When the gas-phase dissociative ionization e⁻ + SiF3(hmds) → SiF2(hmds)⁺ (rearranged) + F + 2 e⁻ (hmds: bis(trimethylsilyl)amido) is calculated with B2GP-PLYP-D3(BJ)//ωB97X-D3(BJ) (remark: not checked against measurements), the thermochemical threshold Eth(0 K) is 12.33 eV. When the HCOOH* → HCOO* + H* step on an Rh(111) slab with 2.5 Me-amd per nm² already adsorbed (1.57 nm² cell, Me-amd: N,N'-dimethylacetamidinate) is calculated with rev-vdW-DF2 (remark: this method missed its lab check on clean surfaces' barriers; the clean surface's value is doubtful; the clean surface's cell may differ in width), the transition-state energy relative to that on the clean surface, both referenced to the gas phase is -0.13 eV. When cadmium-doped γ-InSe, R3m, with Cd substituting for 6.25% of the In atoms (1.1×10²¹ /cm³) (bulk layered crystal, periodic array of neutral dopants, site beside 3 Se and 1 In (in its layer's lower half, along z), at the undoped r2SCAN+rVV10 lattice, site symmetry 3m, no spin-orbit coupling) is calculated with HSE06 on r2SCAN+rVV10 geometries (remark: not checked against measurements; another form is close in energy, and other methods may prefer it), the EV(doped) − EV(undoped) with the host cores aligned is 0.209 eV, the band-unfolding weight of the VBM state is 93 %, the Cd character of the VBM is 2.6 %, the ΔE_CBM (doped minus undoped, host cores aligned) is 0.097 eV, the Bloch character retained by the conduction band edge is 96 % and the cadmium character of the conduction band edge is 1.1 %. We ran ωB97X-D3(BJ) on gaseous MgCp(SiMe3) (name: (cyclopentadienyl)(trimethylsilyl)magnesium) and found that its Hirshfeld charge of the magnesium atom is 0.42 e, its Hirshfeld charge of the cyclopentadienyl ligand is -0.22 e and its Hirshfeld charge on the SiMe3 ligand is -0.20 e. We ran HISS on interstitial O atom in the vicinity of the a-HfO₂/a-In₃GaZn₂O₈ interface (5.4 Å into the amorphous In3GaZn2O8 from interface 2, bonded to 2 O at charge +2, bonded to 2 In + 1 Zn at charge -2) (remark: one site in one model; includes a wider rearrangement of the stack; the defect moves or rebonds away from this site; not converged with the cell's size; its depth differs with its charge; the same calculation in HSE06 missed its lab check) and found that its effective U for charge state 0 is 1.19 eV and its effective U for charge state -1 is -0.90 eV. When an In atom (with a share of the trapped electrons; neighbours O at 2.09, 2.15, 2.22 and 2.27 Å; nearest metal Zn at 2.61 Å; 2.78 Å from the defect) at interstitial H (charge -1; as a hydroxyl; nearest metals Zn at 2.3 Å, Zn at 2.5 Å, Zn at 2.5 Å, Zn at 2.5 Å and In at 2.8 Å) in In-Zn-O in the amorphous phase (In:Zn at. ratio 1:5) is calculated with r2SCAN (remark: such values missed their lab check, which had only other elements; a learned potential made the glass; it may ionize in a larger cell; metals trap two of the electrons, and in HSE06 such forms are almost never as stable as charge +1; includes a lasting rearrangement of the glass; the sign means little, as η is near 1), the ¹¹⁵In C_Q is -138 MHz and the EFG tensor asymmetry is 0.91. When the reaction Hf(CH3O)(MeCp)2(NH2)* → Hf(CH3OH)(MeCp)2(NH)* on Hf/N-terminated HfN(100) is calculated with harmonic transition-state theory on r2SCAN+rVV10//rev-vdW-DF2 (remark: the same calculation in rev-vdW-DF2 missed its lab check on barriers; a pose with a barely broken bond is lower; the barrier may be far too high, as the path may not begin at the reactant's lowest pose), the log10(k_rev/s⁻¹) at 300 °C is 3.6. We ran HISS on the Si vacancy near the interface of a SiO₂ layer on 4H-SiC(112̄0) (6.8 Å into the 4H-SiC from interface 1, at a site bonded to 4 C) (remark: one site in one model; the defect moves or rebonds away from this site; the same calculation in HSE06 missed its lab check) and found that its effective U for charge state +1 is 1.03 eV, its effective U for charge state 0 is -0.25 eV and its effective U for charge state -1 is 0.80 eV. When Ir_Al in AlN (aluminum nitride) (charge -1, spin 3/2, about C3v symmetry, nucleus: N with 3 Al at 1.84 to 1.85 Å and 1 Ir at 2.14 Å, 2.14 Å from the atom with the most spin, mean of 3 alike) is calculated with PBEsol on HSE06 geometries, the ¹⁴N isotropic hyperfine coupling constant is 4.88 MHz, the ¹⁴N anisotropic hyperfine constant b (A∥ = a + 2b) is 1.49 MHz, the ¹⁴N nuclear quadrupole coupling constant is 1.73 MHz and the Voronoi spin population of the atom is 0.197 electrons. When Si on Hf's site next to Si on Hf's site in HfSiO4 (I41/amd) (charge -1, spin 1/2, about C1 symmetry, nucleus: Si with 4 O at 1.67 to 2.07 Å, part of the defect and with the most spin) is calculated with HSE06 (remark: this charge is never the stable one; the isotropic part lacks core polarization), the ²⁹Si principal hyperfine coupling constant (smallest in magnitude) is -1588 MHz, the ²⁹Si principal hyperfine coupling constant (intermediate in magnitude) is -1590 MHz and the ²⁹Si principal hyperfine coupling constant of largest magnitude is -1758 MHz. When the v_O–v_Zr center in ordered Hf₀.₅Zr₀.₅O₂ (Pc) (on the O site with 1 Hf + 2 Zr neighbours at a mean 2.11 Å, net spin 1 μB at charge -1 and 0 μB at charge -2) is calculated with r2SCAN (remark: one charge is never the lowest (negative U); such values missed their lab check), the Franck–Condon energy EFC in final charge state -1, from the ground-state geometry of initial charge state -2 is 0.74 eV, the mean number of phonons emitted (Huang–Rhys factor) on relaxing in charge state -1 from the charge -2 geometry is 20, the effective harmonic phonon energy of the q = -1 potential energy curve in the -1/-2 configuration coordinate diagram is 27 meV, the Franck–Condon energy EFC in final charge state -2, from the ground-state geometry of initial charge state -1 is 1.37 eV, the mean number of phonons emitted (Huang–Rhys factor) on relaxing in charge state -2 from the charge -1 geometry is 41 and the effective harmonic phonon energy of the q = -2 potential energy curve in the -1/-2 configuration coordinate diagram is 29 meV. When Ti₆₀N₁₅O₂₅ in amorphous form (melt-quenched) is calculated with PBEsol (remark: a learned potential made the glass), the shortest N–N distance is 2.55 Å, the shortest d(N–O) is 2.41 Å, the shortest d(N–Ti) is 1.92 Å, the shortest O–O distance is 2.39 Å, the shortest d(O–Ti) is 1.88 Å and the shortest Ti–Ti distance is 2.51 Å. When gaseous PMe2(NEtMe) (name: (ethylmethylamino)dimethylphosphine) is calculated with ωB97M-V without VV10//ωB97X-D3(BJ), the μ is 1.29 D. When an O atom (bonded to 3 Ga; 2.06 Å from the defect) at an O vacancy (charge +2; the missing O was bonded to 3 Ga; nearest metals Ga at 1.6 Å, Ga at 2.5 Å, Ga at 2.7 Å, Ga at 3.2 Å and Ga at 3.3 Å) in amorphous Ga2O3 is calculated with HSE06 on r2SCAN geometries (remark: such values missed their lab check; a learned potential made the glass), the ¹⁷O quadrupole coupling constant (C_Q) is 6.10 MHz. We ran harmonic transition-state theory on RPBE//rev-vdW-DF2 on the reaction Ru(tmm)(CO)3* + O* → Ru(CO)3* + CH2C(CH2)CH2O* on Ru(10-15) precovered with 8.9 O per nm² (1.69 nm² cell, tmm: trimethylenemethane) (remark: the layer rearranges into a higher form than its reference, and a lower one may exist; an adsorbed state may be short-lived; the layer rearranges into a lower form than its reference; the layer has a lower arrangement that the search missed; the barrier may be far too high, as the path may not begin at the reactant's lowest pose; the search may have missed a lower arrangement of the layer; the barrier may be too low, as DFT didn't follow the whole path; DFT didn't follow the whole path; may be too fast, as any rise to the separated fragments isn't counted) and found that its log10 of the forward rate constant in s⁻¹ at 200 °C, per site at unit coverages is -9.0, its log10 of the forward rate constant in s⁻¹ at 300 °C, per site at unit coverages is -5.1 and its log10 of the forward rate constant in s⁻¹ at 400 °C, per site at unit coverages is -2.3. We ran r2SCAN+rVV10 on Mnᵢ in rhombohedral Bi₃SbTe₆ (R3̄m) (an ordered alloy) (remark: a lower state may be missing) and found that its unpaired electron count at charge +2 is 5 and its Mn local moment for q = +2 (PAW sphere) is 4.30 μ_B. When O interstitial near the Ge(001) interface with Al₂O₃ (0.5 Å into the Ge from interface 2, the lower (001) face of Ge against Al2O3, bonded to 3 Ge at charge 0, bonded to 1 Al + 2 Ge at charge -2) is calculated with HSE06 (remark: one site in one model; includes a wider rearrangement of the stack; the defect moves or rebonds away from this site; not converged with the cell's size; its depth differs with its charge; this method missed its lab check), the effective U for charge state -1 is -0.04 eV. We ran r2SCAN with a full core hole on an O atom (neighbours In at 2.06 Å (which has 5 O), In at 2.15 Å (6 O), In at 2.28 Å (6 O), In at 2.42 Å (6 O)) in amorphous In-Ga oxide (In:Ga = 2:1) (defect-free, quenched sample 8, 1 eV broadening, energy scale calibrated to ZnO's measured peak) (remark: such values missed their lab check; a learned potential made the glass) and found that its O K-edge absorption onset at a cross section of 0.25 Mb is 531.51 eV, its center of mass of the O K-edge XAS spectrum between 528 and 548 eV is 538.12 eV, its location of the 1st of 4 maxima in the O K-edge absorption cross-section is 533.1 eV, its photon energy of O K-edge absorption peak 2 of 4 is 535.8 eV, its E_peak (O K-edge absorption, peak 3 of 4) is 538.8 eV and its O K-edge XAS peak position (4th of 4 peaks) is 541.2 eV. We ran r2SCAN on an O atom (of a hydroxyl; neighbours Ga at 1.89 Å (which has 4 O), Zn at 2.02 Å (4 O), Zn at 2.20 Å (5 O); H at 1.007 Å; 1.01 Å from the defect) at interstitial H (charge +1; as a hydroxyl; nearest metals Ga at 2.4 Å, Zn at 2.5 Å, Zn at 2.5 Å, Ga at 2.6 Å and Ga at 2.8 Å) in Ga-Zn-O in the amorphous phase (Ga:Zn at. ratio 5:1) (remark: such values missed their lab check; a learned potential made the glass) and found that its ¹⁷O quadrupole coupling constant (C_Q) is -3.52 MHz and its EFG tensor asymmetry is 0.62. We ran r2SCAN on interstitial Mo in rutile TiO2 (P42/mnm) (remark: the spin is unsure; a lower state may be missing; the guest may have taken a host atom's site) and found that its unpaired electron count at charge +4 is 0.0. When a missing O atom near the interface of noncrystalline SiO₂ with the β-Ga₂O₃(2̄01) surface (3.0 Å into the β-Ga2O3 from interface 2, at a site bonded to 4 Ga) is calculated with HISS (remark: one site in one model; includes a wider rearrangement of the stack; not converged with the cell's size; the same calculation in HSE06 missed its lab check), the (+2/0) trap energy level above the β-Ga₂O₃ valence band (ET − EV) is 3.92 eV. When a suspended (100)-oriented film, 0.41 nm in thickness, of tetragonal Ta₂Si (ditantalum silicide) (I4/mcm) (4 atomic layers, both faces Si-terminated, 300 K, current along [001], by projection on atomic spheres) is calculated with r2SCAN, the fraction of the ballistic conductance carried by layer 1 from the top (Si) is 11.4 % and the fraction of the ballistic conductance carried by layer 2 from the top (Ta) is 38.6 %. When Ga_Ta at the 1/2⟨111⟩ edge dislocation in cubic Ta (tantalum metal) (Im3̄m) (Burgers vector 1/2⟨111⟩, line along ⟨112⟩, glide plane (110), one defect per 8.0 Å of line) is calculated with PBEsol, the shortest bond length of Ga at the dislocation core is 2.58 Å, the Löwdin charge on Ga at the dislocation core is -0.76 e, the distance from the dislocation core center to the most stable site is 0.8 Å and the ΔV/V (Voronoi) of its most favorable site in the clean core is -2.7 %. We ran harmonic transition-state theory on rev-vdW-DF2 on the reaction Hf(N(CH3)2)3(Cp)* → Hf(N(CH3)2)2(Cp)* + N(CH3)2* on Si-terminated HfSi(210) (axes b < c < a) (remark: this method missed its lab check on barriers; DFT didn't follow the whole path) and found that its decadic logarithm of the forward rate coefficient in s⁻¹ at 200 °C is 8.0, its decadic logarithm of the forward rate coefficient in s⁻¹ at 300 °C is 8.7, its decadic logarithm of the forward rate coefficient in s⁻¹ at 400 °C is 9.2, its lg(k_rev/s⁻¹) at 300 °C, site-normalised, unit coverages is -4.5 and its log10 of the reactive sticking coefficient at 300 °C is 0.0.